Computed values

r²SCAN+D3(BJ) predicts that Zr4O4Te3S (I4mm) (remark: doubtful: the cell and its end members may not have kept one structure) has a ΔE_mix vs. P4/nmm ZrOTe and P4/nmm ZrOS of 34.34 meV atom⁻¹.